Calculated properties

antiperovskite Mn3GaC in Pm-3m by DFT-LDA -> formation energy -0.14 eV per atom
bismuth oxyfluoride in R-3m, -2.4% (0001) biaxial strain by GGA-PBEsol (remark: without LO-TO splitting) -> highest zone-center phonon frequency 466 cm⁻¹
Al2HfO6Pb in P4/mmm, at 2 GPa by GGA-PBEsol -> change in volume -0.931 %
MoPdSe6Ti, two-dimensional (2D) nanosheet, biaxially strained in plane by +2.4% by vdW-DF-cx -> density of states within about 0.2 eV of the Fermi level 0.275 states/eV per atom